Calculated properties

1. MgZnSc4O8 [F-43m, No. 216]: PBE m_e* 0.55 m_e
2. MgSnZnO3 [P3m1, No. 156]: PBE m_e* 0.33 m_e